Simulation summary

When Ni incorporated on the Zr sublattice (NiZr) in monoclinic ZrO2 (charge +1, spin 1/2, about C1 symmetry) is calculated with PBEsol on HSE06 geometries (remark: a lower, rearranged state exists), the total spin-up minus spin-down population of the Ni atoms is 0.03 electrons, the total spin-up minus spin-down population of the O atoms is 1.01 electrons and the total spin-up minus spin-down population of the Zr atoms is -0.03 electrons.
We ran r2SCAN on HSE06 geometries on Ni incorporated on the Zn sublattice (NiZn) in wurtzite ZnO (space group No. 186) (charge 0, spin 1, about Cs symmetry) and found that its total spin-up minus spin-down population of the Ni atoms is 1.72 electrons, its total spin-up minus spin-down population of the O atoms is 0.26 electrons and its total spin-up minus spin-down population of the Zn atoms is 0.02 electrons.